Relaxed structures from a DFT study of these cases:
- bulk wurtzite Al0.67Sc0.33N; ordered alloy with zigzag chains of the rarer cation, stress-free
- bulk rock-salt TiN; stress-free
- a shorted capacitor of wurtzite Al0.67Sc0.33N (0001) between Ti-ended TiN(111) electrodes; 8 cation planes thick, ordered alloy with zigzag chains of the rarer cation, rock-salt TiN strained to fit the film, abrupt single-domain model

They can include metastable forms, forms that only their symmetry keeps from distorting, and reference structures, such as a clean host or a free molecule. Many lattices were held, and may come from another functional. Learned potentials proposed many of the starting structures, and made any amorphous part.

A periodic stack of film and electrode (16 Al, 36 N, 8 Sc, 12 Ti and 4 W atoms), relaxed in r2SCAN+rVV10 with its third lattice vector free:
76
Lattice="5.6364 0 0 -2.8182 4.9051 0 0.2328 -1.6179 30.253" pbc="T T T"
N 2.944 1.845 1.763
N 0.129 3.065 1.765
N 5.476 0.001 2.103
Sc 1.966 0.002 2.26
Al -0.947 1.695 2.46
Al 1.872 3.214 2.463
N -1.031 1.806 4.314
N 1.787 3.106 4.316
N 2.053 0.004 4.433
Sc -0.043 0.004 4.781
Al 2.832 1.672 4.926
Al 0.014 3.241 4.927
N 2.901 1.777 6.797
N 0.082 3.135 6.797
N -0.142 0.004 6.942
Sc 1.933 0.004 7.338
Al -0.951 1.677 7.396
Al 1.868 3.235 7.395
N -1.027 1.778 9.274
N 1.791 3.133 9.274
N 2.014 0.003 9.475
Sc -0.072 0.003 9.836
Al 2.828 1.686 9.889
Al 0.011 3.224 9.888
N 2.906 1.783 11.763
N 0.088 3.122 11.762
N -0.146 0 11.981
Sc 1.953 -0.001 12.311
Al -0.957 1.689 12.389
Al 1.86 3.215 12.389
N -1.04 1.794 14.26
N 1.777 3.108 14.26
N 2.031 -0.002 14.458
Sc -0.078 -0.002 14.762
Al 2.827 1.682 14.89
Al 0.01 3.219 14.894
N 2.896 1.799 16.773
N 0.079 3.102 16.781
N -0.215 0.001 16.864
Sc 1.885 -0.001 17.337
Al -0.962 1.656 17.384
Al 1.863 3.245 17.397
W 4.809 -0.005 19.927
W 0.54 2.495 19.957
W 3.328 2.45 19.954
W 1.964 0.012 20.099
N -0.867 1.627 21.335
N 0.518 -0.834 21.358
N 3.405 -0.819 21.365
N 1.936 1.67 21.369
Ti 1.959 0.007 22.743
Ti 4.775 0.016 22.726
Ti 0.544 2.461 22.729
Ti 3.373 2.462 22.73
N 0.55 0.828 23.996
N 3.364 0.825 24
N -0.863 3.276 23.988
N 1.957 3.272 23.994
Ti 0.554 -0.811 25.257
Ti 3.364 -0.816 25.255
Ti -0.859 1.649 25.254
Ti 1.954 1.639 25.256
N 1.973 0.003 26.529
N 4.767 0.011 26.488
N 0.539 2.451 26.512
N 3.364 2.489 26.501
Ti 0.536 0.802 27.715
Ti 3.383 0.891 27.721
Ti 1.939 3.289 27.709
Ti -0.846 3.275 27.777
N 1.937 1.489 29.313
N 4.764 0.154 29.355
N -0.634 3.283 29.997
Al 3.012 0.034 30.172
Al 0.182 1.615 30.175
Sc 2.942 3.279 30.203

A periodic stack of film and electrode (16 Al, 36 N, 8 Sc, 12 Ti and 4 W atoms), relaxed in r2SCAN+rVV10 with its third lattice vector free:
76
Lattice="5.6364 0 0 -2.8182 4.9051 0 1.5911 0.8561 30.2906" pbc="T T T"
N 2.952 1.838 1.759
N 0.145 3.049 1.766
N 2.667 4.892 2.115
Sc -0.841 4.894 2.276
Al 4.7 1.682 2.463
Al 1.882 3.198 2.474
N 4.61 1.793 4.317
N 1.794 3.089 4.325
N -0.757 4.893 4.437
Sc 2.781 4.894 4.793
Al 2.841 1.656 4.939
Al 0.021 3.224 4.938
N 2.908 1.76 6.808
N 0.088 3.118 6.807
N 2.683 4.892 6.947
Al 4.693 1.659 7.412
Al 1.875 3.218 7.41
Sc -0.879 4.891 7.356
N 4.619 1.758 9.29
N 1.801 3.115 9.288
N -0.795 4.889 9.485
Al 2.838 1.667 9.908
Al 0.02 3.206 9.907
Sc 2.757 4.889 9.861
N 2.915 1.765 11.781
N 0.097 3.107 11.78
N 2.684 4.889 11.999
Sc -0.854 4.888 12.345
Al 4.69 1.674 12.411
Al 1.87 3.198 12.412
N 4.606 1.781 14.279
N 1.787 3.092 14.28
N -0.774 4.888 14.489
Sc 2.751 4.889 14.791
Al 2.839 1.67 14.918
Al 0.02 3.202 14.922
N 2.911 1.792 16.797
N 0.092 3.083 16.805
N 2.615 4.892 16.882
Al 4.687 1.639 17.402
Al 1.873 3.237 17.403
Sc -0.912 4.893 17.355
Ti 3.3 2.422 19.936
Ti 0.514 2.477 19.921
Ti 1.968 4.885 19.866
Ti -0.89 4.901 20.141
N 3.356 0.812 21.196
N 6.134 0.824 21.195
N 4.73 3.245 21.201
N 1.918 3.267 21.185
Ti 4.736 1.627 22.428
Ti 1.919 1.637 22.463
Ti 0.517 4.08 22.454
Ti 3.315 4.078 22.452
N 0.505 2.446 23.722
N 3.33 2.452 23.715
N -0.898 4.903 23.707
N 1.919 4.901 23.717
Ti 3.328 0.816 24.977
Ti 6.146 0.802 24.975
Ti 1.92 3.268 24.975
Ti 4.723 3.275 24.974
N 1.931 1.607 26.378
N 4.721 1.656 26.378
N 0.534 4.102 26.388
N 3.317 4.085 26.362
W 6.133 0.805 27.723
W 4.736 3.319 27.738
W 3.36 0.822 27.815
W 1.894 3.222 27.751
N 3.289 4.012 29.344
N 6.139 2.559 29.475
N 0.721 5.738 30.098
Al 4.363 2.473 30.206
Al 1.516 4.082 30.216
Sc 4.313 5.728 30.255
